{"formula": "SrCaPt3O8", "sg": "R3m", "case": "-0.8% uniaxial strain along [11-20]", "xc": "PBE", "mean transverse strain [%]": 0.281}
{"formula": "Ba2PbZrO6", "sg": "P4/mmm, tetragonal", "xc": "r²SCAN", "density [g/cm³]": 7.261, "mean distance to the nearest neighbour [Å]": 2.278, "lattice constant a [Å]": 5.995, "lattice constant c [Å]": 4.258, "mean distance from the Zr site to its 6 nearest neighbours [Å]": 2.096}
{"formula": "Sn3S2Se4", "sg": "C2/m, monoclinic", "case": "under biaxial strain of +1% in the (100) plane", "xc": "PBE+D3(BJ)", "lattice constant a [Å]": 13.45, "lattice constant b [Å]": 3.820, "lattice constant c [Å]": 8.949, "density [g/cm³]": 5.486, "mean distance to the nearest neighbour [Å]": 2.651, "shortest distance from Sn to its first shell of neighbours [Å]": 2.598}
{"formula": "GeSi4C5", "sg": "Cm", "case": "at 12 GPa", "xc": "PBE", "hole mass (harmonic mean over directions) [m_e]": 0.484}
{"formula": "MgGeTe3", "sg": "Pm, monoclinic", "case": "under biaxial strain of +1.2% in the (001) plane", "xc": "LDA", "calculated smallest direct gap [eV]": 0.316}
{"formula": "rock-salt GaAs", "sg": "Fm-3m", "xc": "MACE-MPA-0 (machine-learned potential)", "formation energy [eV/atom]": -0.06, "measured": "GaAs (F-43m): formation enthalpy -17.7 kcal/mol, or -0.384 eV/atom (298 K)"}
{"formula": "ZrW2TiSi4", "sg": "Pmm2", "xc": "r²SCAN", "longest distance from Si to its first shell of neighbours [Å]": 3.216}
{"formula": "BaReO3", "sg": "P63/mmc", "xc": "rev-vdW-DF2+U", "density of states at the Fermi level [states/eV per atom]": 0.157}
{"formula": "Ti4NbN5", "sg": "I4/m", "case": "-1.5% biaxial strain in the (001) plane", "xc": "PET-OMat-S (machine-learned potential)", "energy relative to the unstrained cell [meV/atom]": 8.801, "mean in-plane stress, positive in tension [GPa]": -9.928}
{"formula": "BaS2 (barium disulfide)", "sg": "Cmce, orthorhombic", "xc": "PBEsol+D3(BJ)", "remark": "doubtful: it includes the strain energy of another functional's geometry", "energy relative to the I4/mmm structure [meV/atom]": -11.44}
{"formula": "SnCdSe2", "sg": "R-3m", "xc": "r²SCAN", "calculated band gap [eV]": 0.00}
{"formula": "Bi3AsSe6", "case": "2D form, +2.4% uniaxial strain along the shortest lattice vector", "xc": "PBE", "electron effective mass [m_e]": 0.12}
{"formula": "Ge3Si3N8", "sg": "R3", "case": "+2% biaxial strain in the (10-10) plane", "xc": "PBEsol", "mean in-plane stress, positive in tension [GPa]": 8.670}
{"formula": "Cu7Ni", "sg": "Fm-3m, cubic", "xc": "EAM (force field)", "lowest optical phonon at the zone centre (negative if imaginary) [cm⁻¹]": 105.3}
{"formula": "ordered W0.5Mo0.5O2", "sg": "P-6m2, hexagonal", "xc": "optB88-vdW", "lowest optical phonon at the zone centre (negative if imaginary) [cm⁻¹]": 29.87}
{"formula": "MnZnSe2", "sg": "P3m1", "case": "-0.8% biaxial strain in the (11-20) plane", "xc": "PBEsol", "magnetic moment [μB/atom]": 1.25}